dimerized Si(100)-(2×1) slab with one Si–NH<sub>2</sub> and one Si–H bond per dimer (all Si–NH<sub>2</sub> on the same side of the row), band of the scissor of CH2 bonded to C and N (mixed with the antisymmetric deformation of CH3 bonded to C; 2 modes per cell) at the reacting site after the step N-H* + Hf(NEtMe)4 → N-Hf(NEtMe)3* + HNEtMe, 1.2 nm² cell | rev-vdW-DF2 (remark: not checked against measurements; the product may have lower forms) | IR intensity per cell from the dynamic dipole normal to the surface 2.9 km/mol
hydroxylated α-Al2O3(0001), with 15.3 bridging OH per nm², C atom (in C8H17Cu2N2; bonded to 3 H and C; C-C 1.51 Å) of the adsorbed product of the step O-H* + [Cu(iPr-amd)]2 → O-Cu2(iPr-amd)* + HiPr-amd (iPr-amd = N,N'-diisopropylacetamidinato), coverage 0.73 per nm² | r2SCAN+rVV10 (remark: the product may have lower forms) | carbon–hydrogen bond length 1.09 angstrom | height z (z = 0 at the top heavy atom of the adsorbate-free surface) 5.5 angstrom
first transition state in the aqueous cleavage of the Si-Si bond of Si(OH)-Si at a corner of a ten-atom cage cut from silicon and capped with H, as on a (111) face (a cluster model of silicon) by water (helped by H3PO4), 3 further explicit waters, etchant at 1 mol/L, associative path; at this point: Si-O forms and H transfer | ωB97M-V/SMD//B3LYP-D4 | Wiberg bond order (WBO) of the silicon–silicon bond to the leaving group 0.70 | IAO atomic charge at the Si centre 0.77 e | q<sub>IAO</sub>(leaving Si) -0.02 e | forming-bond Si–O Wiberg index 0.41
m-HfO<sub>2</sub>, tin–carbon defect pair (Sn<sub>Hf</sub>–C<sub>O</sub>), on the O site with 3 Hf neighbours at a mean 2.08 Å, net spin 1 μB at charge +3 and 0 μB at charge +2 | HSE06 + one-dimensional multiphonon theory (remark: it has rearranged away from the named sites; one charge is never the lowest (negative U); the host also self-traps holes; the repulsion is overstated; depends on where the coupling is taken; such values missed their lab check badly, and real capture can be far faster) | direct multiphonon hole capture cross-section at room temperature, charge state +2 2.9e-24 cm² | direct multiphonon hole capture cross-section at 450 K, charge state +2 3.9e-23 cm² | hole trapping coefficient at room temperature via direct multiphonon emission, trap charge state +2 prior to capture 1.9e-17 cm³/s | E<sub>a</sub>(σ<sub>p</sub>) near 300 K, q = +2 before capture 0.17 eV
HfSiO<sub>4</sub> (I4<sub>1</sub>/amd), silicon–nitrogen defect pair (Si<sub>Hf</sub>–N<sub>O</sub>), charge -2, spin 1/2, about C1 symmetry, nucleus: Si with 1 N at 1.68 Å and 2 O at 1.77 to 1.79 Å, part of the defect and with the most spin | DD-PBE0 on HSE06 geometries (remark: the isotropic part lacks core polarization) | isotropic HFCC of ²⁹Si -2104 MHz | anisotropic ²⁹Si hyperfine constant b (A∥ = a + 2b) -59.6 MHz
gas-phase formation of TaH<sub>3</sub>(CH<sub>3</sub>O)<sub>2</sub> and CH<sub>3</sub>OH from TaH<sub>2</sub>(CH<sub>3</sub>O)<sub>3</sub> and H<sub>2</sub> by protonolysis | CCSD(T)//ωB97X-D3(BJ) (remark: the same calculation in ωB97M-V missed its lab check on transition metals' reaction enthalpies) | enthalpy change of the reaction at 298 K 135.5 kJ mol⁻¹
reactant complex of the gas-phase ligand exchange Sb(N(CH3)2)3 + AlH3 → SbH(N(CH3)2)2 + AlH2(N(CH3)2), singlet | PBE0-D3(BJ)//ωB97X-D3(BJ) (remark: not checked against measurements) | enthalpy relative to the separated reactants at 298 K -138.6 kJ mol⁻¹
rutile TiO<sub>2</sub>, titanium monovacancy, net spin 0 μB at charge -2 and 1 μB at charge -3, in a metastable form at charge -3 | HISS (remark: one charge is never the lowest (negative U); depends on the cell's size; from an extrapolated curve; such barriers missed their lab check, and real ones can be far lower) | classical activation energy for electron capture at charge -2, from the CC diagram 0.02 eV | electron capture barrier from Marcus theory (initial charge state -2) 0.02 eV
Mn ad-cluster of 5 atoms on Al(111), lowest form found, unreacted with the surface | RPBE (remark: the same calculation in r2SCAN+rVV10 missed its lab check; rests on an intact structure that is metastable against reacting with the surface) | binding energy per atom relative to isolated adatoms (positive = bound) 0.57 eV | detachment energy of one atom to an isolated adatom 0.82 eV | E<sub>b</sub>/n relative to isolated gas-phase atoms (positive = bound) 2.42 eV | energy cost of dividing into two surface-bound clusters with 3 and 2 atoms 0.91 eV
*CH<sub>2</sub>N(CH<sub>2</sub>)CH<sub>2</sub> → *CH<sub>2</sub>N(CH)CH<sub>2</sub> + *H over Pt(111) | harmonic transition-state theory on rev-vdW-DF2 (remark: this method missed its lab check on barriers) | log10(k<sub>f</sub>/s⁻¹) at 200 °C -2.4 | log10(k<sub>f</sub>/s⁻¹) at 300 °C 0.4 | log10(k<sub>f</sub>/s⁻¹) at 400 °C 2.3 | log10 of the reverse reaction rate per site in s⁻¹ at unit coverages and 300 °C 6.6
β-Si3N4(0001) with 6.0 F and 6.0 NH per nm², after adsorbing 1.3 HF per nm², 1.50 nm² cell | HSE06//r2SCAN+rVV10 (remark: a rebuilt layer, which a real surface needn't reach) | vacuum potential energy step change from the unmodified surface, relative to the deep-slab potential -0.22 eV
gaseous Co(iPr-amd)2, name: bis(N,N'-diisopropylacetamidinato)cobalt | ωB97M-V//ωB97X-D3(BJ) (remark: not checked against measurements; the double hybrid and the other functionals disagree; the ion is at best metastable) | EA_ad -0.13 eV | negative-ion vertical detachment energy 0.53 eV
substitutional C on the Si site near the SiO<sub>2</sub>/4H-SiC(1-100) interface, 0.3 Å into the amorphous SiO2 from interface 1, at a site bonded to 1 C + 3 O | HSE06 (remark: one site in one model; includes a wider rearrangement of the stack; involves a charge that breaks a bond of the interface's own; this method missed its lab check; includes rebonding) | mass-weighted distortion ΔQ (0/-2) 15.4 amu^½ Å
Ga-Zn-O in the amorphous phase (Ga:Zn at. ratio 1:2), Ga atom (neighbours O at 1.86, 1.88, 1.88 and 1.92 Å; nearest metal Zn at 2.80 Å; 4.9 Å from the defect) at an O vacancy holding one H (charge 0; as H on metal; the missing O was bonded to 3 Ga; nearest metals Ga at 1.7 Å, Ga at 1.9 Å, Ga at 2.3 Å, Zn at 3.4 Å and Zn at 3.7 Å) | HSE06 on r2SCAN geometries (remark: not checked against measurements; a learned potential made the glass; it may ionize in a larger cell; this method's Ga and In couplings were 30 to 70% too small in two measured radicals; the isotropic part lacks core polarization; this form is never the stable one in HSE06) | ⁶⁹Ga isotropic hyperfine coupling constant 169 MHz | ⁶⁹Ga hyperfine tensor principal component with the smallest absolute value 165 MHz | gallium-69 principal hyperfine parameter A of intermediate magnitude 166 MHz | principal value of A(⁶⁹Ga) with the largest magnitude 177 MHz
2H-WSe<sub>2</sub> (P63/mmc) containing 2.0×10²¹ cm⁻³ substitutional Sb_Se defects (6.25% of Se sites), bulk layered crystal, periodic array of neutral dopants, at the undoped r2SCAN+rVV10 lattice, site symmetry 3m | r2SCAN+rVV10 (remark: not checked against measurements) | mean radius R<sub>1</sub> of the first coordination shell of Sb 2.754 angstrom | displacement of the Sb atom from its ideal lattice site 0.28 angstrom | magnetic moment per impurity atom 0.45 μ_B | mean bond distance between the atom to be replaced and its first neighbours in the perfect host crystal 2.533 angstrom
Mo atom inserted into amorphous Ta<sub>3</sub>N<sub>5</sub>, charge 0, mean over cells' lowest sites | r2SCAN (remark: this method missed its lab check; a learned potential made the glass; charge or spin leaves the guest in some cells) | distance from Mo to its nearest neighbor 2.02 angstrom